formula	symmetry	system	theory	E$_{surf}$ [J/m²]
Mg3MoN4	P63mc	(21-30) surface	r2SCAN	1.31
TiCrIr2	I4/mmm	(102) surface	r2SCAN	2.58
hexagonal TaBeB(20-23) surface	P6$_{3}$/mmc	-	r2SCAN	3.65
triclinic Pr$_{2}$B$_{4}$O$_{8}$ICl(001) surface	P1	alternative termination	r²SCAN+rVV10	0.31
calcium ferrite-type CaAl$_{2}$O$_{4}$(101) surface	-	-	r2SCAN	1.71
orthorhombic BiSbSe3	Pnma	(301) surface	r²SCAN+rVV10	0.31
WMn2B4	Immm	(015) surface	r2SCAN	2.13
rhombohedral BiGaO$_{3}$(01-12) surface	R3c	-	r2SCAN	0.75
Ca2CuTaO6	P21/c	(011) surface	r2SCAN	1.38
hexagonal W$_{2}$Re$_{10}$C$_{7}$(0001) surface	P6$_{3}$/mmc	-	r2SCAN	3.67
orthorhombic scandium sesquitelluride (Sc$_{2}$Te$_{3}$)	Fddd	(013) surface plane	r²SCAN+rVV10	0.51
trigonal PoTeSe(0001) surface	P3m1	-	r²SCAN+rVV10	0.18
tetragonal LiBrF$_{4}$(001) surface	P4/nmm	-	r2SCAN	0.01
MgB12H10	Imma	(011) surface	r2SCAN	0.42
Hf3SiO8	I-42m	(001) surface	r2SCAN	1.43
α-divanadium pentoxide(001) surface	-	-	r²SCAN+rVV10	0.26
tetragonal Co$_{3}$Ni$_{4}$Pt(101) surface	P4/mmm	-	LDA	2.75
tetragonal LuCo(103) surface	I4$_{1}$/amd	-	r2SCAN	1.64
CaPd4Si2	P42/mnm	(100) surface	r2SCAN	1.36
SbF3	Ama2	(010) surface	r2SCAN	0.16
rhombohedral Sb$_{2}$TeSe$_{2}$(0001) surface	R-3m	-	r²SCAN+rVV10	0.16
FeRu	Pm-3m	(211) surface	r2SCAN	2.83
cubic Ti$_{3}$Fe$_{3}$N(111) surface	Fd-3m	-	r2SCAN	2.27
monoclinic LuSbO$_{4}$(010) surface	P2/c	-	r2SCAN	1.21